DFT results

* Ge2CO2 (I-4m2): PBE+D3(BJ) mass per unit volume 5.128 g/cm^3, nearest-neighbor distance averaged over all atoms 1.854 Å, lattice parameter along the a axis 3.139 Å, unit-cell parameter c 12.44 Å, average Ge-site bond length (4 nearest neighbors) 1.889 Å
* chalcopyrite AgInS2, ε_biax = -2% in the (110) plane: r2SCAN (remark: without LO-TO splitting) ω_max(Γ) 330 cm⁻¹